Crystal; Space group; Case; expt.; Functional; Remark; Result
3C-SiC; F-43m; Er on C's site; "SiC (4H, P63mc): defect level above the valence band 0.75 eV (for Er, donor, DLTS); SiC (6H, P63mc): defect level above the valence band 0.78 eV (for Er, donor, DLTS)"; r2SCAN with HSE06 band edges; "further charges may be stable; 4f levels left out"; "transition level above valence band (+3/+2) 1.09 eV; transition level below conduction band (+3/+2) 1.14 eV; transition level above valence band (+2/+1) 1.78 eV; transition level below conduction band (+2/+1) 0.45 eV; transition level above valence band (+1/0) 1.90 eV; transition level below conduction band (+1/0) 0.33 eV"
Cr2AlC; R3m; (01-12) surface, ending in Cr over C, Cr and Al and, on the other side, ending in Al over Cr; -; r2SCAN; -; "mean surface energy 1.86 J/m²; mean tensile surface stress averaged over directions 0.6 N/m"
Hg₄Te₃Se; Pmn2₁; (100) surface, Hg₂TeSe termination above Hg₂Te₂ and, on the other side, Hg₂Te₂ termination above Hg₂TeSe; -; r2SCAN+rVV10; -; "mean surface energy 0.23 J/m²; mean tensile surface stress averaged over directions 0.2 N/m"
θ-alumina; -; diffusion of the N_O-V_O complex, 1+ charge state; -; RPA+ on HSE06's orbitals; "r2SCAN's value in the smaller cell, where this and the later corrections are taken, differs from the larger cell's by 0.28 eV; this method missed its lab check"; migration barrier (along [0 1 0]) 2.97 eV
RhSn2; I4/mcm; (100) surface, ending in Sn over Rh; -; r2SCAN; -; surface energy 0.90 J/m²
Mg5Si2O8F2; P21/c; (10-2) surface, ending in F over Mg; -; r2SCAN; -; "filled surface states above valence top 0.28 eV; empty surface states below conduction bottom 0.75 eV; tensile surface stress averaged over directions -0.3 N/m"
CaCu2O4; I41/a; F on O's site; -; r2SCAN with HSE06 band edges; -; "unpaired electrons (charge +1) 0.00; unpaired electrons (charge 0) 1; unpaired electrons (charge -1) 2"
magnesium beryllium tin arsenide MgBeSn₂As₄; I4̄; (001) surface, a half layer of As termination above MgSn, from the bulk band edges; -; r2SCAN+rVV10; -; ionization energy 5.24 eV